{"compound": "bare Ge(100), with buckled dimers (p(2×2))", "system": "surface Ge atom (bonded to 3 Ge, and to Cl of the adsorbate; 0.5 Å below the adsorbate-free surface's top heavy atom) beside reacted SiCl4 (split into Cl3Si (on Ge) and Cl (on Ge)), coverage 0.78 per nm²", "method": "HSE06 ΔSCF on r²SCAN+rVV10 geometries", "remark": "its lab check passed, but had no case like this; a 3p hole stands in for the 3d one; other products may be lower", "Ge 3d5/2 BE (vs. E_vac of the adsorbate-free surface, one-point calibration to experiment) [eV]": 34.35, "Ge 3d5/2 chemical shift referenced to the substrate's own Ge 3d5/2 line [eV]": 0.52}